Calculated properties

Crystal	Symmetry	Theory	C44 [GPa]	VRH Poisson's ratio	Speed of sound (longitudinal, polycrystalline) [km s⁻¹]	Transverse wave speed c_T in a polycrystalline solid [km s⁻¹]	Debye temperature (elastic) [K]
BaAuIn2Si	#107	PET-OMat-S (machine-learned potential)	33.78	0.281	3.344	1.845	206.6